MS-B86bl run on intermetallic YAu2Ga2 (I4/mmm, No. 139) finished: volume per atom = 19.7 Å³/atom
DFT-PBEsol run on K2ThSnSe4 (P2/m) finished: volume per atom = 30.4 Å³/atom
hybrid DFT (HSE06) run on Ga5AlN4As2 (P3m1) finished: volume per atom = 14.5 Å³/atom
MACE-MPA-0 (machine-learned potential) run on NbNiCuAl (F-43m) finished: volume per atom = 13.8 Å³/atom